Calculated properties

orthorhombic Mg4Ag5 (space group Immm, #71); DFT-r2SCAN; width of the energy range where the principal components of Re ε differ in sign: 0.00 eV; mean interband ε″ (800–2500 nm): 26